Computed values

zinc germanium dinitride [P-6m2], 1.5 GPa
functional: PBE+D3(BJ)
remark: doubtful
density of states within about 0.2 eV of the Fermi energy: 0.346 states/eV per atom

GaIn2S3 [Immm], +1.5% (001) biaxial strain
functional: RPBE
density of states within about 0.2 eV of the Fermi energy: 0.307 states/eV per atom

ReSe4W, 2D sheet, in-plane strain: +3.6%, biaxial
functional: r²SCAN+rVV10
density of states within about 0.2 eV of the Fermi energy: 0.325 states/eV per atom

fluorite-type nickel disilicide, +1% (001) biaxial strain
functional: DFT (PBE)
density of states within about 0.2 eV of the Fermi energy: 0.293 states/eV per atom
average Fermi velocity: 6.742 10⁵ m/s

NbSe2SnTe2, 2D sheet, in-plane strain: +1.2%, biaxial
functional: MS2
density of states within about 0.2 eV of the Fermi energy: 0.420 states/eV per atom

Ge2Pt3Zn3 [R3m]
functional: DFT (PBEsol)
density of states within about 0.2 eV of the Fermi energy: 0.389 states/eV per atom

IrPt [R-3m], +3% biaxial strain parallel to (10-10), zero out-of-plane strain
functional: r2SCAN meta-GGA
density of states within about 0.2 eV of the Fermi energy: 1.428 states/eV per atom
average Fermi velocity: 4.500 10⁵ m/s
E_strained − E_unstrained: 55.16 meV atom⁻¹
average of the two in-plane principal stresses (tension taken as positive): 18.17 GPa

S6SnTa2 [C2/m]
functional: DFT (PBE)
density of states within about 0.2 eV of the Fermi energy: 0.203 states/eV per atom